Relaxed structures from a DFT study of O3 adsorbed on bare IrO2(110)

They can include metastable forms and reference structures, such as a clean host or a free molecule. Learned potentials proposed many of the starting structures, and made any amorphous part.

A slab (Ir36O75), relaxed in r2SCAN+rVV10 with the first 36 atoms held:
111
Lattice="11.395 0 0 -4.3741 10.5221 0 0 0 26" pbc="T T F"
O 0 0 5
O 8.767 1.754 5
O 6.139 3.507 5
O 3.51 5.261 5
O 0.882 7.015 5
O -1.746 8.768 5
O 2.398 0.747 6.21
Ir 4.383 0.877 6.21
Ir 10.081 0.877 6.21
O 6.369 1.006 6.21
O -0.23 2.501 6.21
Ir 1.755 2.631 6.21
Ir 7.453 2.631 6.21
O 3.741 2.76 6.21
O 8.537 4.255 6.21
Ir -0.873 4.384 6.21
Ir 4.824 4.384 6.21
O 1.113 4.513 6.21
O 5.908 6.008 6.21
Ir 2.196 6.138 6.21
Ir 7.894 6.138 6.21
O -1.516 6.267 6.21
O 3.28 7.762 6.21
Ir -0.432 7.891 6.21
Ir 5.266 7.891 6.21
O 7.251 8.021 6.21
O 0.652 9.516 6.21
Ir -3.06 9.645 6.21
Ir 2.638 9.645 6.21
O 4.623 9.774 6.21
O 0 0 7.419
O 8.767 1.754 7.419
O 6.139 3.507 7.419
O 3.51 5.261 7.419
O 0.882 7.015 7.419
O -1.746 8.768 7.419
O 4.261 0.689 8.127
O 1.672 2.496 8.127
O -0.964 4.255 8.13
O 7.808 6.004 8.13
O 5.173 7.763 8.127
O 2.511 9.46 8.127
O 6.752 1.581 9.293
Ir 3.045 1.708 9.343
O 4.126 3.336 9.3
Ir 0.411 3.466 9.338
O 1.494 5.09 9.306
Ir 9.176 5.214 9.349
O -1.134 6.84 9.315
Ir 6.552 6.971 9.338
O 7.636 8.594 9.306
Ir 3.919 8.729 9.343
O 5.006 10.352 9.3
Ir 1.294 10.478 9.346
O 1.957 0.086 9.425
Ir 8.737 1.708 9.364
O -0.67 1.837 9.407
Ir 6.107 3.462 9.364
O 8.091 3.588 9.394
Ir 3.48 5.217 9.372
O 5.463 5.348 9.407
Ir 0.853 6.971 9.371
O 2.838 7.101 9.425
Ir -1.776 8.725 9.371
O 0.209 8.853 9.434
Ir 6.991 10.477 9.372
O 4.448 0.977 10.563
O 1.806 2.711 10.558
O -0.857 4.346 10.561
O 7.852 6.138 10.562
O 5.32 7.97 10.558
O 2.704 9.743 10.564
O 8.696 1.64 11.316
O 6.06 3.399 11.315
O 3.448 5.167 11.328
O 0.834 6.931 11.32
O -1.806 8.693 11.32
O 6.957 10.43 11.328
O 8.461 4.143 12.359
O -1.564 6.196 12.433
O 2.322 0.671 12.528
Ir 4.306 0.784 12.472
Ir 7.372 2.511 12.538
Ir 1.662 2.552 12.466
Ir -0.978 4.319 12.52
Ir 7.872 6.017 12.521
O 3.237 7.663 12.528
Ir -0.482 7.818 12.539
Ir 5.227 7.775 12.466
O 0.597 9.434 12.544
Ir 2.581 9.539 12.473
Ir 10.011 0.779 12.559
O 6.295 0.896 12.606
O -0.315 2.417 12.554
O 3.653 2.671 12.588
Ir 4.759 4.283 12.559
O 1.03 4.436 12.618
O 5.862 5.899 12.554
Ir 2.136 6.045 12.56
O 7.209 7.916 12.618
Ir -3.124 9.555 12.56
O 4.573 9.661 12.588
O 8.684 1.651 13.704
O 6.074 3.392 13.703
O 3.462 5.186 13.72
O 0.839 6.968 13.706
O -1.774 8.712 13.705
O 6.97 10.45 13.72
O -1.272 4.386 14.425
O 8.048 5.772 14.425
O 8.841 4.713 14.931

A slab (Ir36O75), relaxed in r2SCAN+rVV10 with the first 36 atoms held:
111
Lattice="11.395 0 0 -4.3741 10.5221 0 0 0 26" pbc="T T F"
O 0 0 5
O 8.767 1.754 5
O 6.139 3.507 5
O 3.51 5.261 5
O 0.882 7.015 5
O -1.746 8.768 5
O 2.398 0.747 6.21
Ir 4.383 0.877 6.21
Ir 10.081 0.877 6.21
O 6.369 1.006 6.21
O -0.23 2.501 6.21
Ir 1.755 2.631 6.21
Ir 7.453 2.631 6.21
O 3.741 2.76 6.21
O 8.537 4.255 6.21
Ir -0.873 4.384 6.21
Ir 4.824 4.384 6.21
O 1.113 4.513 6.21
O 5.908 6.008 6.21
Ir 2.196 6.138 6.21
Ir 7.894 6.138 6.21
O -1.516 6.267 6.21
O 3.28 7.762 6.21
Ir -0.432 7.891 6.21
Ir 5.266 7.891 6.21
O 7.251 8.021 6.21
O 0.652 9.516 6.21
Ir -3.06 9.645 6.21
Ir 2.638 9.645 6.21
O 4.623 9.774 6.21
O 0 0 7.419
O 8.767 1.754 7.419
O 6.139 3.507 7.419
O 3.51 5.261 7.419
O 0.882 7.015 7.419
O -1.746 8.768 7.419
O 4.246 0.668 8.121
O 1.652 2.469 8.129
O -1.007 4.19 8.124
O 7.759 5.938 8.127
O 5.136 7.693 8.125
O 2.53 9.489 8.129
O 6.738 1.569 9.289
Ir 3.041 1.686 9.344
O 4.119 3.313 9.289
Ir 0.402 3.451 9.338
O 1.485 5.077 9.284
Ir 9.168 5.205 9.344
O -1.143 6.831 9.287
Ir 6.541 6.956 9.345
O 7.627 8.581 9.288
Ir 3.914 8.71 9.341
O 4.998 10.335 9.289
Ir 1.276 10.474 9.344
O 1.944 0.07 9.422
Ir 8.727 1.694 9.37
O -0.681 1.824 9.435
Ir 6.1 3.45 9.367
O 8.086 3.578 9.44
Ir 3.469 5.2 9.368
O 5.455 5.331 9.44
Ir 0.841 6.959 9.363
O 2.828 7.085 9.434
Ir -1.786 8.711 9.371
O 0.201 8.841 9.422
Ir 6.983 10.461 9.366
O 4.366 0.846 10.572
O 1.813 2.715 10.551
O -0.816 4.468 10.556
O 7.951 6.225 10.568
O 5.317 7.973 10.56
O 2.684 9.72 10.558
O 8.681 1.628 11.321
O 6.054 3.382 11.318
O 3.425 5.134 11.319
O 0.798 6.888 11.314
O -1.833 8.646 11.331
O 6.931 10.392 11.321
O 2.294 0.627 12.501
O -0.315 2.373 12.522
Ir 1.666 2.5 12.45
Ir 7.364 2.504 12.549
O 8.449 4.13 12.517
Ir -0.965 4.25 12.459
Ir 4.737 4.254 12.547
O 5.819 5.884 12.525
Ir 2.111 6.006 12.549
Ir 7.802 6.01 12.475
O 3.185 7.641 12.522
Ir -0.502 7.746 12.55
Ir 5.168 7.762 12.463
O 0.557 9.394 12.504
Ir 2.54 9.523 12.459
Ir 4.288 0.752 12.573
Ir 9.986 0.75 12.555
O 6.289 0.882 12.575
O 3.655 2.627 12.558
O 1.026 4.38 12.593
O -1.602 6.125 12.616
O 7.147 7.891 12.624
Ir -3.171 9.531 12.564
O 4.525 9.648 12.602
O 8.695 1.657 13.711
O 6.076 3.415 13.706
O 3.437 5.154 13.707
O 0.808 6.893 13.714
O -1.906 8.532 13.732
O 6.931 10.412 13.727
O 4.322 0.719 14.454
O 2.961 0.072 15.104
O -1.289 9.374 15.215

A slab (Ir36O75), relaxed in r2SCAN+rVV10 with the first 36 atoms held:
111
Lattice="11.395 0 0 -4.3741 10.5221 0 0 0 26" pbc="T T F"
O 0 0 5
O 8.767 1.754 5
O 6.139 3.507 5
O 3.51 5.261 5
O 0.882 7.015 5
O -1.746 8.768 5
O 2.398 0.747 6.21
Ir 4.383 0.877 6.21
Ir 10.081 0.877 6.21
O 6.369 1.006 6.21
O -0.23 2.501 6.21
Ir 1.755 2.631 6.21
Ir 7.453 2.631 6.21
O 3.741 2.76 6.21
O 8.537 4.255 6.21
Ir -0.873 4.384 6.21
Ir 4.824 4.384 6.21
O 1.113 4.513 6.21
O 5.908 6.008 6.21
Ir 2.196 6.138 6.21
Ir 7.894 6.138 6.21
O -1.516 6.267 6.21
O 3.28 7.762 6.21
Ir -0.432 7.891 6.21
Ir 5.266 7.891 6.21
O 7.251 8.021 6.21
O 0.652 9.516 6.21
Ir -3.06 9.645 6.21
Ir 2.638 9.645 6.21
O 4.623 9.774 6.21
O 0 0 7.419
O 8.767 1.754 7.419
O 6.139 3.507 7.419
O 3.51 5.261 7.419
O 0.882 7.015 7.419
O -1.746 8.768 7.419
O 4.256 0.69 8.126
O 1.632 2.441 8.126
O -0.958 4.248 8.127
O 7.796 5.998 8.129
O 5.174 7.748 8.129
O 2.544 9.514 8.127
O 6.749 1.578 9.298
Ir 3.037 1.705 9.346
O 4.12 3.329 9.292
Ir 0.413 3.457 9.343
O 1.494 5.084 9.298
Ir 9.174 5.214 9.338
O -1.138 6.838 9.304
Ir 6.545 6.962 9.349
O 7.629 8.587 9.311
Ir 3.921 8.719 9.338
O 5.005 10.342 9.304
Ir 1.287 10.477 9.343
O 1.952 0.08 9.434
Ir 8.734 1.703 9.372
O -0.674 1.834 9.427
Ir 6.106 3.456 9.364
O 8.094 3.585 9.409
Ir 3.476 5.211 9.364
O 5.46 5.336 9.397
Ir 0.848 6.965 9.372
O 2.831 7.096 9.409
Ir -1.778 8.72 9.37
O 0.206 8.85 9.427
Ir 6.988 10.473 9.37
O 4.445 0.967 10.564
O 1.814 2.721 10.564
O -0.826 4.458 10.558
O 7.906 6.093 10.562
O 5.22 7.886 10.562
O 2.687 9.717 10.558
O 8.697 1.651 11.328
O 6.062 3.384 11.315
O 3.426 5.143 11.316
O 0.814 6.911 11.328
O -1.8 8.676 11.32
O 6.956 10.436 11.32
O 5.826 5.885 12.358
O 7.197 7.939 12.432
O 2.336 0.655 12.545
Ir 4.321 0.76 12.473
O -0.313 2.414 12.528
Ir 1.671 2.528 12.473
Ir -0.973 4.295 12.466
Ir 4.738 4.254 12.538
Ir 7.783 6.062 12.52
Ir 5.238 7.76 12.52
O 0.602 9.406 12.528
Ir 2.593 9.519 12.466
Ir -3.116 9.561 12.539
Ir 10.011 0.776 12.56
O 6.312 0.882 12.587
Ir 7.377 2.522 12.559
O 3.66 2.639 12.606
O 8.445 4.16 12.555
O 1.019 4.414 12.587
Ir 2.124 6.026 12.559
O -1.604 6.179 12.618
O 3.227 7.642 12.555
Ir -0.499 7.788 12.56
O 4.575 9.659 12.618
O 8.708 1.668 13.72
O 6.049 3.393 13.703
O 3.439 5.134 13.703
O 0.826 6.927 13.72
O -1.796 8.71 13.706
O 6.986 10.453 13.706
O 7.489 6.128 14.424
O 5.411 7.514 14.424
O 6.21 6.461 14.934

A slab (Ir36O75), relaxed in rev-vdW-DF2 with the first 36 atoms held:
111
Lattice="11.4679 0 0 -4.4021 10.5894 0 0 0 26.1664" pbc="T T F"
O 0 0 5.032
O 8.823 1.765 5.032
O 6.178 3.529 5.032
O 3.533 5.295 5.032
O 0.888 7.06 5.032
O -1.757 8.824 5.032
O 2.413 0.752 6.25
Ir 4.411 0.883 6.25
Ir 10.146 0.883 6.25
O 6.41 1.012 6.25
O -0.232 2.517 6.25
Ir 1.766 2.648 6.25
Ir 7.501 2.648 6.25
O 3.765 2.778 6.25
O 8.592 4.282 6.25
Ir -0.879 4.412 6.25
Ir 4.855 4.412 6.25
O 1.12 4.542 6.25
O 5.946 6.046 6.25
Ir 2.21 6.177 6.25
Ir 7.944 6.177 6.25
O -1.526 6.307 6.25
O 3.301 7.812 6.25
Ir -0.435 7.941 6.25
Ir 5.3 7.941 6.25
O 7.297 8.072 6.25
O 0.656 9.577 6.25
Ir -3.08 9.707 6.25
Ir 2.655 9.707 6.25
O 4.653 9.837 6.25
O 0 0 7.467
O 8.823 1.765 7.467
O 6.178 3.529 7.467
O 3.533 5.295 7.467
O 0.888 7.06 7.467
O -1.757 8.824 7.467
O 4.259 0.659 8.192
O 1.618 2.421 8.192
O -1.007 4.215 8.194
O 7.796 5.967 8.202
O 5.162 7.725 8.202
O 2.522 9.512 8.194
O 6.784 1.574 9.342
O 4.138 3.337 9.338
O 1.494 5.103 9.342
O -1.156 6.867 9.349
O 5.027 10.393 9.349
Ir 3.047 1.702 9.412
Ir 8.781 1.7 9.434
Ir 0.406 3.464 9.41
Ir 6.136 3.465 9.427
Ir 3.489 5.231 9.427
Ir 9.225 5.232 9.408
Ir 0.844 6.996 9.435
Ir 6.577 6.993 9.422
O 7.667 8.626 9.358
Ir -1.8 8.761 9.433
Ir 3.934 8.762 9.408
Ir 1.285 10.53 9.41
Ir 7.023 10.525 9.433
O 1.955 0.065 9.517
O -0.688 1.83 9.511
O 8.136 3.591 9.496
O 5.484 5.354 9.484
O 2.838 7.127 9.496
O 0.196 8.892 9.511
O 4.474 0.977 10.635
O 1.829 2.741 10.635
O -0.818 4.494 10.629
O 7.958 6.129 10.645
O 5.249 7.936 10.645
O 2.707 9.794 10.629
O 8.739 1.64 11.406
O 6.085 3.381 11.393
O 3.431 5.152 11.393
O 0.805 6.935 11.406
O -1.825 8.711 11.397
O 6.987 10.483 11.397
O 5.85 5.903 12.447
O 7.226 7.965 12.517
Ir 4.331 0.742 12.57
Ir 10.06 0.758 12.647
O -0.325 2.409 12.639
Ir 1.667 2.52 12.571
Ir 7.408 2.513 12.645
Ir -0.992 4.297 12.56
Ir 4.751 4.256 12.623
Ir 2.121 6.041 12.645
Ir 7.821 6.076 12.614
Ir -0.517 7.815 12.647
Ir 5.253 7.789 12.614
O 0.592 9.45 12.639
Ir -3.151 9.601 12.625
Ir 2.591 9.558 12.559
O 2.339 0.641 12.657
O 6.333 0.861 12.696
O 3.665 2.629 12.714
O 8.492 4.163 12.654
O 1.009 4.414 12.696
O -1.627 6.189 12.719
O 3.229 7.674 12.654
O 4.582 9.698 12.719
O 8.748 1.657 13.813
O 6.073 3.393 13.796
O 3.446 5.145 13.796
O 0.816 6.949 13.813
O -1.824 8.74 13.799
O 7.014 10.495 13.799
O 7.544 6.146 14.526
O 5.424 7.56 14.526
O 6.259 6.517 15.061

A slab (Ir36O75), relaxed in vdW-DF2 with the first 36 atoms held:
111
Lattice="11.7722 0 0 -4.5189 10.8703 0 0 0 26.8606" pbc="T T F"
O 0 0 5.165
O 9.057 1.812 5.165
O 6.342 3.623 5.165
O 3.626 5.435 5.165
O 0.911 7.247 5.165
O -1.804 9.058 5.165
O 2.477 0.772 6.416
Ir 4.528 0.906 6.416
Ir 10.415 0.906 6.416
O 6.58 1.039 6.416
O -0.238 2.584 6.416
Ir 1.813 2.718 6.416
Ir 7.7 2.718 6.416
O 3.865 2.851 6.416
O 8.82 4.396 6.416
Ir -0.902 4.529 6.416
Ir 4.984 4.529 6.416
O 1.15 4.662 6.416
O 6.104 6.207 6.416
Ir 2.269 6.341 6.416
Ir 8.155 6.341 6.416
O -1.566 6.474 6.416
O 3.389 8.019 6.416
Ir -0.446 8.152 6.416
Ir 5.44 8.152 6.416
O 7.491 8.287 6.416
O 0.674 9.831 6.416
Ir -3.161 9.964 6.416
Ir 2.725 9.964 6.416
O 4.776 10.098 6.416
O 0 0 7.665
O 9.057 1.812 7.665
O 6.342 3.623 7.665
O 3.626 5.435 7.665
O 0.911 7.247 7.665
O -1.804 9.058 7.665
O 4.401 0.718 8.415
O 1.688 2.527 8.415
O -1.009 4.368 8.418
O 8.029 6.163 8.427
O 5.324 7.968 8.427
O 2.617 9.803 8.418
O 6.973 1.63 9.614
O 4.257 3.44 9.609
O 1.543 5.253 9.614
O -1.176 7.065 9.62
O 7.882 8.871 9.626
O 5.171 10.684 9.62
Ir 3.139 1.764 9.67
Ir 9.025 1.763 9.69
Ir 0.427 3.573 9.668
Ir 6.309 3.573 9.683
O 8.363 3.705 9.739
Ir 3.592 5.386 9.683
Ir 9.479 5.39 9.67
O 5.642 5.514 9.728
Ir 0.878 7.199 9.69
Ir 6.764 7.197 9.682
O 2.926 7.333 9.739
Ir -1.836 9.011 9.688
Ir 4.054 9.01 9.67
Ir 1.332 10.825 9.668
Ir 7.221 10.823 9.688
O 2.019 0.086 9.755
O -0.695 1.897 9.751
O 0.215 9.146 9.751
O 4.586 0.992 10.93
O 1.87 2.803 10.93
O -0.848 4.603 10.925
O 8.175 6.3 10.941
O 5.395 8.156 10.941
O 2.772 10.043 10.925
O 8.994 1.718 11.715
O 6.269 3.505 11.701
O 3.545 5.323 11.701
O 0.849 7.153 11.715
O -1.85 8.978 11.705
O 7.196 10.797 11.705
O 6.03 6.097 12.807
Ir 4.47 0.798 12.922
Ir 1.736 2.623 12.922
Ir -0.992 4.446 12.91
O 7.441 8.211 12.853
Ir 2.682 9.849 12.91
O 2.423 0.691 13.018
Ir 10.35 0.812 12.998
O -0.309 2.506 13.004
Ir 7.63 2.616 12.997
O 8.744 4.306 13.014
Ir 4.902 4.407 12.974
Ir 2.201 6.238 12.997
Ir 8.054 6.271 12.966
O 3.334 7.916 13.014
Ir 5.414 8.032 12.966
Ir -0.508 8.058 12.998
O 0.629 9.736 13.004
Ir -3.212 9.889 12.974
O 6.523 0.923 13.051
O 3.788 2.737 13.066
O 1.063 4.566 13.051
O -1.641 6.387 13.064
O 4.723 9.995 13.064
O 9.001 1.731 14.187
O 6.259 3.521 14.169
O 3.564 5.32 14.169
O 0.858 7.165 14.187
O -1.856 8.999 14.171
O 7.218 10.799 14.171
O 7.802 6.365 14.916
O 5.597 7.836 14.916
O 6.472 6.76 15.473
